HSE06 ΔSCF on r2SCAN+rVV10 geometries gives a surface Ge atom (bonded to 3 Ge, and to Cl of the adsorbate; 0.6 Å below the adsorbate-free surface's top heavy atom; one of 2 alike) beside the adsorbed product of the step HfCl4 → HfCl3* + Cl* on p(2×2) asymmetric-dimer reconstruction of clean Ge(100) (adsorbate coverage of 0.78 per nm²) (remark: its lab check passed, but had no case like this; a 3p hole stands in for the 3d one; the product may have lower forms) a Ge 3d5/2 core-electron binding energy (CEBE) from the adsorbate-free substrate's vacuum level on a scale anchored to one measured line of 34.20 eV and a Ge 3d5/2 relative binding energy (substrate line set to zero) of 0.38 eV.
HSE06 ΔSCF on r2SCAN+rVV10 geometries predicts that Cl-terminated Si0.5Ge0.5(100)-(2×1) (one Cl per dimer atom) (remark: one random arrangement of the alloy; a 3p hole stands in for the 3d one) has a Ge 3d5/2 binding energy (interior line, about 6 Å deep, referenced to the vacuum level, calibrated to one measured line) of 35.11 eV.
RPBE ΔSCF on r2SCAN+rVV10 geometries predicts that a Ge atom (bonded to 3 Cu of the surface) of reacted GeH2 (split into Ge (on Cu) and 2 × H (on Cu)) on bare Cu(111) slab (adsorbate coverage of 1.14 per nm²) (remark: its lab check passed, but had no case like this; a 3p hole stands in for the 3d one; other products may be lower) has an E_B(Ge 3d5/2) (E_F = 0, calibrated to one experimental line) of 28.46 eV.